Calculated properties

Crystal; System; Theory; Remark; Result
amorphous SiO2 with 4.1 OH groups/nm²; "C atom (in a molecule with no bond to the surface; bonded to 3 H and Ga; C-Ga 1.98 Å; one of 2 alike) of intact adsorbed GaMe3, at a coverage of 0.69/nm²"; HSE06 ΔSCF on r2SCAN+rVV10 geometries; "its lab check passed, but had no case like this; one small patch, and a learned potential made the glass; the surface is metastable, as it has a lower form"; BE(C 1s) relative to E_vac of the surface prior to adsorption (single-line experimental calibration) 289.13 eV
hexagonal La2O3; lanthanum vacancy defect (VLa), lowest-energy structure taken separately for each charge; hybrid DFT (HSE06); not checked against measurements; "formation enthalpy change ΔHf of the defect (q = -3, EF = E_VBM) at -1.5% hydrostatic volumetric strain 111 meV; formation enthalpy change ΔHf of the defect (q = -3, EF = E_VBM) at +1.5% hydrostatic volumetric strain -138 meV; E_form(ε_biax = -2%) − E_form(ε_biax = 0), (001) plane, q = -3, EF = EV 97 meV; E_form(ε_biax = +2%) − E_form(ε_biax = 0), (001) plane, q = -3, EF = EV -592 meV; change in defect formation energy at -1% strain under uniaxial stress along [100] for charge state -3, most favorable orientation, Fermi level at the VBM -88 meV; change in defect formation energy at +1% strain under uniaxial stress along [100] for charge state -3, most favorable orientation, Fermi level at the VBM -80 meV"
gas-phase reaction Al(CH3CH(CH2)CH3)I2 → Al(CH3)I2 + CH3CHCH2; -; PBE0-D3(BJ); -; "imaginary-mode wavenumber at the first-order saddle point, sign dropped 477 1/cm; r‡(C–C), breaking bond 2.127 Å; Al-C separation at the saddle point for the dissociating bond 1.984 Å; TS Al···C distance (bond formation) 2.105 Å"
gas-phase reaction Al(CH3)3 + SiH(NH2)3 → AlH(CH3)2 + Si(CH3)(NH2)3; "second reactant: a molecular model of a hydride on nitride; surface modeled: silicon nitride"; PW6B95-D3(BJ)//ωB97X-D3(BJ); "not checked against measurements; the pair has a much lower bound form, so the molecule may stay on the site instead"; enthalpy of reaction at 298 K -2.8 kJ/mol